compound; space group; functional; atomic volume [Å3/atom]
ThS2Cl2; C2/m; HSE06+D3; 26.9